Simulation summary

| compound | space group | functional | result |
|---|---|---|---|
| Y$_{2}$Pd$_{3}$AuSi$_{4}$ | P$\bar{4}$m2, tetragonal | DFT-r2SCAN | field gradient Vzz (Y) 2.32 ×10²¹ V/m²; field gradient's asymmetry (Y) 0.28 |
| Sc$_{5}$SbTe$_{5}$ | C2/m, monoclinic | r2SCAN+rVV10 | field gradient Vzz (Sb) 3.05 ×10²¹ V/m²; field gradient's asymmetry (Sb) 0.10; quadrupole coupling size (Sb) 40.0 MHz; highest NQR line (Sb) 12.0 MHz |
| AsI6Li2Rb | R-3 | r2SCAN+rVV10 | field gradient Vzz (I) 42.7 ×10²¹ V/m²; field gradient's asymmetry (I) 0.07; quadrupole coupling size (I) 710 MHz; highest NQR line (I) 213 MHz |
| Cs$_{2}$NaRuCl$_{6}$ | P$\bar{3}$m1, trigonal | r2SCAN+rVV10 | field gradient Vzz (Cl) 15.2 ×10²¹ V/m²; field gradient's asymmetry (Cl) 0.20; quadrupole coupling size (Cl) 30.1 MHz; highest NQR line (Cl) 15.1 MHz |
| FeTi$_{2}$O$_{2}$(PO$_{4}$)$_{2}$ | P2$_{1}$/c, monoclinic | r2SCAN+U | field gradient Vzz (P) 0.65 ×10²¹ V/m²; field gradient's asymmetry (P) 0.21 |
| Ca$_{4}$LaPd$_{5}$ | P4/mmm, tetragonal | DFT-r2SCAN | field gradient Vzz (La) -6.20 ×10²¹ V/m²; field gradient's asymmetry (La) 0.00; quadrupole coupling size (La) 30.9 MHz; highest NQR line (La) 6.62 MHz |
| Ba$_{2}$Rh | P$\bar{3}$m1, trigonal | r2SCAN+rVV10 | field gradient Vzz (Ba) 4.07 ×10²¹ V/m²; field gradient's asymmetry (Ba) 0.00; quadrupole coupling size (Ba) 23.2 MHz; highest NQR line (Ba) 11.6 MHz; field gradient Vzz (Rh) -2.80 ×10²¹ V/m²; field gradient's asymmetry (Rh) 0.00 |
| CaMn2O(PO4)2 | Pnma | r2SCAN+U | field gradient Vzz (Ca) 2.37 ×10²¹ V/m²; field gradient's asymmetry (Ca) 0.35; quadrupole coupling size (Ca) 2.34 MHz; highest NQR line (Ca) 0.494 MHz |
| LaFeNi$_{2}$ | P6$_{3}$/mmc, hexagonal | DFT-r2SCAN | field gradient Vzz (La) -11.6 ×10²¹ V/m²; field gradient's asymmetry (La) 0.00; quadrupole coupling size (La) 57.6 MHz; highest NQR line (La) 12.4 MHz; field gradient Vzz (Fe) 7.58 ×10²¹ V/m²; field gradient's asymmetry (Fe) 0.00 |
| Cu$_{3}$As$_{4}$O$_{6}$F$_{6}$ | I23, cubic | r2SCAN+U | field gradient Vzz (F) 12.1 ×10²¹ V/m²; field gradient's asymmetry (F) 0.04 |
| Zr$_{4}$GeC$_{2}$Bi | P$\bar{6}$m2, hexagonal | DFT-r2SCAN | field gradient Vzz (Ge) -21.1 ×10²¹ V/m²; field gradient's asymmetry (Ge) 0.00; quadrupole coupling size (Ge) 100 MHz; highest NQR line (Ge) 16.7 MHz; field gradient Vzz (C) 0.15 ×10²¹ V/m²; field gradient's asymmetry (C) 0.00 |
| RbAgH$_{2}$Br$_{4}$ | I222, orthorhombic | r2SCAN+rVV10 | field gradient Vzz (Rb) 2.44 ×10²¹ V/m²; field gradient's asymmetry (Rb) 0.29; quadrupole coupling size (Rb) 7.87 MHz; highest NQR line (Rb) 3.99 MHz; field gradient Vzz (Ag) 6.83 ×10²¹ V/m²; field gradient's asymmetry (Ag) 0.51 |